DFT results

Task: estimate the r2SCAN result for RuCoAl₂ in P4/mmm ([110]–[001] shear strain: +6.75%).
Answer: mean density of states in a window of roughly ±0.2 eV centred on EF 0.470 states/eV per atom, average band velocity magnitude at EF 4.598 10⁵ m/s, strain energy per atom 24.15 meV/atom and shear stress 9.334 GPa

Q: What does PBEsol give for Ba₃CdF₈ in Pm (under uniaxial strain of +2.4% in the [100] direction)?
A: The atomic volume is 16.7 Å^3/atom.

Task: estimate the PBEsol result for In₄P₂AsSb in P4̄m2 (+1.5% (001) biaxial strain, out-of-plane dimension fixed).
Answer: lowest optical-branch frequency at the BZ center (negative for an imaginary mode) 38.44 cm-1

Task: estimate the PBEsol result for BaPbP in P-6m2 (on the lattice of SrPbP).
Answer: mean density of states in a window of roughly ±0.2 eV centred on EF 0.395 states/eV per atom and average band velocity magnitude at EF 6.144 10⁵ m/s

Task: estimate the PBEsol result for MnBi in P63/mmc (no spin) (remark: doubtful: it includes the strain energy of another functional's geometry).
Answer: E − EFM (FM-initialized reference) 444.9 meV per Mn atom

Task: estimate the r2SCAN result for NbP in P63/mmc (started as NiAs type).
Answer: mean density of states in a window of roughly ±0.2 eV centred on EF 0.398 states/eV per atom

Q: What does PBEsol give for trigonal K₂GeF₆ (under uniaxial strain of +0.75% in the [0001] direction)?
A: The low-frequency dielectric constant is 7.7.

Q: What does r2SCAN give for Ba-I?
A: The a is 5.061 angstrom, the ρ_calc is 3.518 g cm⁻³ and the average nearest-neighbor distance ⟨dNN⟩ is 4.383 angstrom.
In experiments on Ba (Im-3m), a = 5.019 Å (cubic) and the density is 3.62 g/cm³ (bcc, 293 K).